Calculated properties

1. a-SiO2 with a surface fluorine concentration of 4.1 at./nm², etch step (*O)SiF3 + NF3(g) → *ONF2 + SiF4(g) (NF3 breaking the last Si-O back bond; once the site has reacted with 2 HF), at the Si that starts bonded to F at 1.56, F at 1.57, F at 1.57 and O at 1.60 Å, whose 1.60 Å bond breaks, 1.45 nm² cell: rev-vdW-DF2//r²SCAN+rVV10 (remark: not checked against measurements; one patch of a glass that a learned potential made; one site of one small amorphous model; the surface is metastable, as it has a lower form) energy change on adsorption of the intact reactant (negative if bound) -0.15 eV, E(separated products) − E(separated reactants) -0.41 eV
2. chlorine-terminated Ge(001)-2×1 surface, reaction Ge2H6(g) + Cl* → GeH3* + GeH3Cl(g) (exchange with a surface group; the two bonds swap partners) at a surface Ge atom, 2.56 nm² cell: r²SCAN+rVV10 (remark: not checked against measurements) energy of adsorption before reaction, with negative values for bound states -0.24 eV, energy of reaction between isolated reactants and isolated products -0.35 eV, energy change from separated reactants to products still adsorbed on the surface -0.55 eV, energy needed to release the adsorbed product into the gas phase 0.19 eV
3. Si(100)-(2×1):I with one I on each dimer atom, etch step (*Si)2(*SiI)SiI + Cl(g) → (*Si)2SiICl + *SiI• (Cl• breaking the Si-Si dimer bond), 1.18 nm² cell: HSE06-D3(BJ)//r²SCAN+rVV10 (remark: not checked against measurements; includes the strain of a crowded layer; without the halogen atom's spin-orbit coupling) energy of adsorption before the reaction step (negative if bound) -0.83 eV